According to LDA, a (111) film of LiAu3 (about 9 Å thick, with Hg for the outermost Au) (remark: doubtful) has a work function of 4.72 eV.